First-principles data

## ordered Zn0.5Cd0.5S0.5Se0.5 in Cm, No. 8
r2SCAN results
remark: without LO-TO splitting
highest Γ-point phonon frequency: 297 cm^-1

## ordered ZnS0.5Te0.5 in R3m, No. 160
PET-MAD-S 1.6 (machine-learned potential) results
remark: without LO-TO splitting
highest Γ-point phonon frequency: 324 cm^-1